{"formula": "interstitial H in a-InGaZnO4 cooled at a rate of 3 K ps⁻¹", "case": "structure 7, 168 atoms per cell", "xc": "HSE06 (relaxed in HSE06) + transition-state theory with r2SCAN prefactors", "remark": "a learned potential made the glass; the activation energy is too high, to judge by measurements", "log10 of the defect's diffusivity in cm²/s (charge +1, at 100 °C)": -14.9, "log10 of the defect's diffusivity in cm²/s (charge +1, at 200 °C)": -12.0, "log10 of the defect's diffusivity in cm²/s (charge +1, at 300 °C)": -10.2, "log10 of the defect's diffusivity in cm²/s (charge +1, at 400 °C)": -8.9}